{"compound": "1T-tin diselenide", "space_group": "P3̄m1", "system": "Al substituting for Sn, 1 in 9", "method": "r2SCAN+D3(BJ)", "a-axis lattice constant [angstrom]": 3.823, "cell length c [angstrom]": 5.980, "mean dopant–neighbour distance over the 6 closest atoms [angstrom]": 2.596, "relative change in mean atomic volume [%]": -4.036}
{"compound": "Ti2CO", "space_group": "R-3m", "system": "(11-20) surface, 9.0 Å film", "method": "MACE-MPA-0 (machine-learned potential)", "γ_surf [J m-2]": 2.7}
{"compound": "Sn₂Ge₂TeSe₃", "space_group": "Cm", "method": "DFT-PBE", "mean atomic volume [Å³/atom]": 28}
{"compound": "GeP", "system": "sheet", "method": "DFT-HSE06", "calculated widest DOS gap near the Fermi level EF [eV]": 2.369, "calculated highest occupied to lowest unoccupied eigenvalue gap [eV]": 2.369}
{"compound": "Be₂PI", "space_group": "R3m", "method": "DFT (LDA)", "calculated minimum direct band gap [eV]": 2.270}
{"compound": "CdInGaO₄", "space_group": "Imma", "system": "neutral antisite Cd on the In sublattice, 28-atom cell", "method": "DFT-PBE", "total spin moment per cell [μ_B]": 1, "largest local magnetic moment (spin contribution) [μ_B]": 0.135}
{"compound": "(001) θ-CuGa₂ surface", "system": "5.8 Å film", "method": "DFT-PBEsol", "electron work function [eV]": 4.5}
{"compound": "CaGa3Si", "space_group": "I4mm", "method": "DFT-PBE", "calculated VBM–CBM gap [eV]": 0.0}
{"compound": "Si₃Ge₅", "space_group": "Pmm2", "system": "neutral Si vacancy defect (next to 3 Ge and 1 Si), under +0.75% of biaxial strain in the (100) plane ({110} on the underlying cubic axes), 32-atom cell, Ge-rich", "method": "DFT (LDA)", "remark": "doubtful", "defect formation enthalpy ΔHf [eV]": 3.3}
{"compound": "Ba2PtH6", "space_group": "Cmce", "method": "DFT-HSE06", "calculated minimum direct band gap [eV]": 2.609}
{"compound": "LaGeSi", "space_group": "I-4m2", "system": "(100) surface, 6.4 Å film", "method": "DFT-PBE", "avg. NN distance rNN [angstrom]": 2.689, "height difference between the highest and lowest nuclei in the film [angstrom]": 5.144, "shortest interatomic distance [angstrom]": 2.393}
{"compound": "Pt3PdGeSi3", "space_group": "Pm", "system": "Al substituting for Si (next to 2 Pd, 4 Pt and 2 Si), 16.7% Al", "method": "LAK", "electronic density of states near the Fermi level (within about 0.4 eV) [states/eV per atom]": 0.227}
{"compound": "(110) rutile germanium dioxide surface", "system": "6.3 Å film", "method": "DFT (LDA)", "ionization potential (IP) [eV]": 8.4}
{"compound": "(001) Ruddlesden-Popper Ba₂ZrO₄ surface", "space_group": "I4/mmm", "system": "13.4 Å film", "method": "DFT-PBEsol", "γ_surf [J m-2]": 0.6}
{"compound": "fcc copper", "method": "DFT-PBEsol", "electronic density of states near the Fermi level (within about 0.4 eV) [states/eV per atom]": 0.285}
{"compound": "HfWTi₂O₈", "space_group": "Cmm2", "system": "neutral Ti vacancy defect (site 2 of 2), 24-atom cell", "method": "DFT (LDA)", "electronic density of states near the Fermi level (within about 0.4 eV) [states/eV per atom]": 0.000}
{"compound": "Janus PtSSe", "space_group": "P3m1", "system": "I substituting for S, 1 in 9", "method": "PET-OMAD-S (machine-learned potential)", "remark": "doubtful: it includes the strain energy of another functional's geometry", "substitution energy E_sub [eV]": 0.9}
{"compound": "Si₂CO₆", "space_group": "C2", "method": "HSE06@PBE", "calculated widest DOS gap near the Fermi level EF [eV]": 8.512, "calculated highest occupied to lowest unoccupied eigenvalue gap [eV]": 8.512}
{"compound": "Cs2AgBiF6", "space_group": "Fm-3m", "system": "neutral Cs vacancy, 30-atom cell, from the pure elements", "method": "DFT-r2SCAN", "defect formation enthalpy ΔHf [eV]": 4.5}
{"compound": "InGaSeTe", "space_group": "P3m1", "method": "DFT (LDA)", "remark": "doubtful: the gap is so narrow that the bands may be inverted", "effective mass of electrons [m0]": 0.06}
{"compound": "AlB2-type zirconium diboride", "method": "DFT-r2SCAN", "electronic density of states near the Fermi level (within about 0.4 eV) [states/eV per atom]": 0.100}
{"compound": "sinoite (disilicon dinitride oxide)", "system": "(110) slab, 14.1 Å film", "method": "DFT-PBEsol", "EA [eV]": 3.0}
{"compound": "chromium tantalate (CrTaO₄)", "space_group": "Cmmm", "system": "Ru substituting for Ta, 1 in 4", "method": "PW91", "remark": "doubtful: it includes the strain energy of another functional's geometry", "substitution energy E_sub [eV]": 5.6}
{"compound": "HfTiSi₂", "space_group": "Pmc2₁", "method": "PET-OMat-S (machine-learned potential)", "E_f [eV/atom]": -0.8}